At the r²SCAN level, Al,Gd-codoped polar orthorhombic (Pca2_1) HfO$_2$ with Al on 3.12% and Gd on 3.12% of the cation sites and compensating vacancies on 1.56% of the O sites (zero stress, single Hf$_{30}$AlGdO$_{63}$ SQS cell, homogeneous polarization switching with polar and spacer layers interchanged) (remark: not checked against measurements) shows an energy of the polarization-reversed state with respect to the starting state, for a fixed dopant arrangement of 20.8 meV per formula unit and a spontaneous polarization P$_s$ (half the switched charge along c) of 45.1 μC cm⁻².
At the ωB97X-D3(BJ) level, the gas-phase ligand exchange SiHCl3 + Al(N(CH3)2)3 → SiHCl2N(CH3)2 + Al(N(CH3)2)2Cl shows an entropy of activation at 298 K with respect to the free reactants (singlet channel, 1 bar standard state) of -181.3 J/(mol K) and a ZPE contribution to ΔH‡ relative to the separated reactants on the singlet surface of 3.3 kJ/mol.